r2SCAN gives an yttrium atom occupying a zirconium lattice site paired with a hydrogen interstitial in monoclinic zirconia (charge 0, C1 symmetry, local vibrational mode: the highest of 2, mainly a stretch of O-H) a fraction of the mode's kinetic energy localized on the defect's H atom of 0.94 and a normalized kinetic energy distribution (KED) weight in the mode for a neighboring O atom 0.97 Å away from the defect's H of 0.06.

r2SCAN gives volume diffusion of Au in fcc Cu (remark: this method missed its lab check) a diffusion activation energy Q, including any defect formation of 1.80 eV.